We ran r2SCAN ΔSCF on amorphous indium zinc oxide with an atomic In:Zn ratio of 5:1 (defect-free, quenched sample 6) (remark: such values missed their lab check; a learned potential made the glass) and found that its change in the mean binding-energy difference O 1s less In 3d (relative to crystalline In2O3) is -0.20 eV and its change in the mean binding-energy difference O 1s less Zn 2p (relative to crystalline ZnO) is -0.55 eV.
We ran LAK ΔSCF on r2SCAN geometries on amorphous indium gallium oxide with an atomic In:Ga ratio of 1:1 (defect-free, quenched sample 5) (remark: such values missed their lab check; a learned potential made the glass) and found that its change in the mean binding-energy difference O 1s less In 3d (relative to crystalline In2O3) is 0.14 eV and its change in the mean binding-energy difference O 1s less Ga 2p (relative to crystalline β-Ga2O3) is -0.40 eV.